Calculated properties

Compound	Method	Remark	Result
amorphous Ga0.6Al0.4O1.5 on 4H-SiC	DFT (r2SCAN)	a learned potential made the glass	insulator density 4.226 g/cm³; insulator's optical permittivity 3.096
PbZrO$_{3}$(001)/BeTe(110)	r²SCAN+rVV10	-	work of separation 0.68 J/m²; shortest distance across 1.51 Å; interface dipole -0.92 eV